{"compound": "HfAuMgAgO₄", "space_group": "#51", "method": "DFT (r2SCAN)", "net spin moment [μ_B/atom]": 0.0}
{"compound": "Nb₂HfCa₂RbCsO₁₀", "space_group": "#14", "method": "DFT (r2SCAN)", "net spin moment [μ_B/atom]": 0.0}
{"compound": "palladium selenide (Pd₁₇Se₂)", "space_group": "#38", "method": "DFT (r2SCAN)", "remark": "the magnetic order is undecided", "net spin moment [μ_B/atom]": 0.2}
{"compound": "mercury tungsten sulfide (HgW₄S₈)", "space_group": "#166", "method": "DFT (r2SCAN)", "net spin moment [μ_B/atom]": 0.0}
{"compound": "ScMg2Ir2", "space_group": "I4/mmm", "method": "DFT (r2SCAN)", "net spin moment [μ_B/atom]": 0.0}
{"compound": "Cd₂AgTlAs₂S₆", "space_group": "#121", "method": "r²SCAN+rVV10", "net spin moment [μ_B/atom]": 0.0}
{"compound": "barium magnesium molybdenum oxide (Ba₂MgMoO₆)", "space_group": "#225", "method": "r²SCAN+U", "net spin moment [μ_B/atom]": 0.0}
{"compound": "palladium gallium arsenide (Pd₇GaAs₂)", "space_group": "#139", "method": "DFT (r2SCAN)", "net spin moment [μ_B/atom]": 0.0}
{"compound": "manganese iron cobalt arsenide (MnFe₃CoAs₄)", "space_group": "#8", "method": "DFT (r2SCAN)", "remark": "the magnetic order is undecided", "net spin moment [μ_B/atom]": 1.2}
{"compound": "scandium hafnium phosphide (Sc₂Hf₃P₆)", "space_group": "#12", "method": "DFT (r2SCAN)", "net spin moment [μ_B/atom]": 0.0}
{"compound": "indium molybdenum oxide (InMo₃O₆)", "space_group": "#189", "method": "DFT (r2SCAN)", "net spin moment [μ_B/atom]": 0.0}
{"compound": "titanium ruthenium tin silicide (Ti₂Ru₄SnSi)", "space_group": "#123", "method": "DFT (r2SCAN)", "net spin moment [μ_B/atom]": 0.0}
{"compound": "lithium titanium tantalum nitride (LiTiTa₃N₅)", "space_group": "#63", "method": "DFT (r2SCAN)", "net spin moment [μ_B/atom]": 0.0}
{"compound": "silver copper zinc oxide (AgCu₄ZnO₈)", "space_group": "#119", "method": "DFT (r2SCAN)", "net spin moment [μ_B/atom]": 0.0}
{"compound": "TcBe₈Hg₃₀MgSe₄₀", "space_group": "#1", "method": "r²SCAN+rVV10", "remark": "the magnetic order is undecided", "net spin moment [μ_B/atom]": 0.0}
{"compound": "strontium zirconium titanium oxide (Sr₂ZrTi₂O₈)", "space_group": "#1", "method": "DFT (r2SCAN)", "net spin moment [μ_B/atom]": 0.0}